Computed values

| Crystal | Symmetry | Theory | Remark | ΔE_mix vs. R3̄m Pb₂SeBr₂ and R3̄m Pb₂SBr₂ [meV atom⁻¹] |
|---|---|---|---|---|
| Pb₆Se₂SBr₆ | C2/m, monoclinic | HSE06 | doubtful: it includes the strain energy of another functional's geometry | 1.597 |